Computed values

PBE+D3(BJ) gives ordered WSe1.5Te0.5 in Imm2, #44 a calculated smallest direct gap of 0.985 eV.

HSE06@PBE gives MgSnO2 in P21/m, #11 (applied [001]–[010] shear of +3.6%) a calculated smallest direct gap of 3.131 eV.

DFT-PBE predicts that rock salt MgO (uniaxial strain ε = +1.5% along [110]) has a calculated smallest direct gap of 4.331 eV. Measurements on unstrained MgO (Fm-3m) find a band gap of 8.0 eV (probably optical gap).

GW (G0W0 from PBE) predicts that Zn2SeTe in P3m1 has a calculated smallest direct gap of 0.990 eV. Experimentally, ZnSe0.5Te0.5 (alloy, F-43m) has a band gap of 2.12 eV.

HSE06@PBE gives InGa3Al2N6 in P3m1, #156 (biaxially strained by -1.5% in the (0001) plane) a calculated smallest direct gap of 2.132 eV.

HSE03 gives α-BeCl2 in Ibam (+3.6% biaxial strain in the (001) plane, other dimensions held) a calculated smallest direct gap of 7.943 eV.

PW91 predicts that SnO2 in P3221, #154 has a calculated smallest direct gap of 1.640 eV. As measured, SnO2 (P42/mnm) has a band gap of 3.5 eV (approximate).

HSE06@PBE predicts that AgAuF4 in I4/mcm, #140 (constrained to the NaAuF4 lattice) has a calculated smallest direct gap of 3.075 eV.

HSE06@PBE predicts that ordered In0.5Al0.5As0.875Sb0.125 in Pm, #6 has a calculated smallest direct gap of 0.911 eV.

DFT (LDA) predicts that CdS in P63/mmc, #194 has a calculated smallest direct gap of 0.308 eV. As measured, CdS (greenockite, P63mc) has a band gap of 2.4 eV.

DFT (LDA) predicts that In2Ga3As5 in R3m (on the lattice of In2Ga3P5) has a calculated smallest direct gap of 0.277 eV. Experimentally, Ga0.6In0.4As (alloy, F-43m) has a band gap of 0.9 eV (polycrystal, direct, n-type, extrapolated to 0 K, optical absorption).

HSE06@PBE gives SnSSe in P-3m1, #164 (2 GPa) a calculated smallest direct gap of 1.559 eV.

DFT-PBEsol gives ScInN2 in P4/mmm (+1.5% uniaxial strain along [001], other dimensions held) a calculated smallest direct gap of 0.822 eV.

DFT-PBE gives TaBiV2O10 in P4, #75 (constrained to the TaNbV2O10 lattice) a calculated smallest direct gap of 1.131 eV.

DFT-PBE gives ordered Sr0.5Ca0.5O in P-6m2, #187 (uniaxial strain ε = +2% along [1-100]) a calculated smallest direct gap of 3.346 eV.

DFT-PBEsol gives ordered Ca3AsCl1.5Br1.5 in P-4m2, #115 a calculated smallest direct gap of 1.589 eV.

revTPSS predicts that Zn4Te3Se in P-43m has a calculated smallest direct gap of 1.277 eV.

r2SCAN+rVV10 predicts that ReNCl4 in I4, #79 (uniaxial strain ε = +1.6% along [001]) has a calculated smallest direct gap of 1.340 eV.

HSE06@PBE gives ordered In0.25Ga0.5Al0.25P in P-4m2, #115 (uniaxial strain ε = +4.5% along [001]) a calculated smallest direct gap of 2.118 eV.

DFT-PBE predicts that GaAl2As3 in P3m1 has a calculated smallest direct gap of 1.137 eV.

HSE06@PBE predicts that a 2D slab of GaTe has a calculated smallest direct gap of 2.731 eV.

HSE03 predicts that YScB2O6 in R-3 (+3% biaxial strain in the (0001) plane, other dimensions held) has a calculated smallest direct gap of 5.935 eV.

DFT-r2SCAN gives ordered Zr0.75Hf0.25O2 in P4/mmm, #123 (4.5 GPa) a calculated smallest direct gap of 3.968 eV.

PBE0@PBE predicts that ordered Ga0.5Al0.5As in Cm, #8 has a calculated smallest direct gap of 2.301 eV.